Simulation summary

[SevenNet-0+D3(BJ) (machine-learned potential)] triclinic In7AlSb8 (space group P1), Pb_In defect (site 7 of 7), on 1 of 14 sublattice sites: substitution energy = 0.5 eV
[DFT (PBEsol)] MgIn2Se4 (space group I-4), Hg substituting for In (site 1 of 2), 1 in 10: substitution energy = 1.9 eV
[DFT (r2SCAN)] orthorhombic In4NPAs2 (space group Pmm2), Sb_P defect, on 1 of 4 sublattice sites: substitution energy = 0.5 eV
[r2SCAN+rVV10+SOC] monoclinic Pb7S5Se2 (space group C2/m), In_Pb defect (site 1 of 4), on 1 of 21 sublattice sites (remark: doubtful: it includes the strain energy of another functional's geometry): substitution energy = 0.1 eV
[GAM] La6BiSb3Te2 (space group P-1), Ba substituting for La (next to 1 Bi, 3 Sb and 2 Te), 1 in 18 (remark: doubtful: it includes the strain energy of another functional's geometry): substitution energy = 0.1 eV
[hybrid DFT (HSE06)] hexagonal ScNi6Ge4 (space group P-6m2), Bi_Ge defect (9-fold site), on 1 of 12 sublattice sites (remark: doubtful: it includes the strain energy of another functional's geometry): substitution energy = 2.2 eV
[PET-OMat-S (machine-learned potential)] spinel GeCu2O4, Si_Ge defect, on 1 of 4 sublattice sites: substitution energy = -3.1 eV
[MACE-MPA-0 (machine-learned potential)] Hg2Zn4S3Se3 (space group P3m1), Cd substituting for Hg (site 2 of 2), 1 in 8: substitution energy = -1.0 eV